formula, space group, theory, formation energy from the elements [eV/atom]
Hf3Mo2Ga3, P63/mcm, PET-OMat-S (machine-learned potential), -0.4